Computed values

At the DD-PBE0 on HSE06 geometries level, an aluminum-site vacancy (VAl) in theta-aluminum oxide (charge +1, spin 1, on the Al site with 4 O at a mean 1.77 Å, about C1 symmetry, nucleus: Al with 6 O at 1.84 to 2.00 Å, 1.89 Å from the atom with the most spin, mean of 2 alike) (remark: the state is in doubt; the isotropic part lacks core polarization) shows a ²⁷Al isotropic hyperfine coupling constant of -12.2 MHz and a ²⁷Al anisotropic hyperfine constant b (A∥ = a + 2b) of 0.59 MHz.
At the DD-PBE0 on HSE06 geometries level, an oxygen dopant on a nitrogen site (ON) in aluminum nitride (charge 0, spin 1/2, about Cs symmetry, nucleus: Al with 3 N at 1.88 to 1.94 Å and 1 O at 2.03 Å, with the most spin, mean of 2 alike) (remark: this charge is never the stable one; the isotropic part lacks core polarization) shows a ²⁷Al isotropic hyperfine coupling constant of 201 MHz and a ²⁷Al anisotropic hyperfine constant b (A∥ = a + 2b) of 16.6 MHz.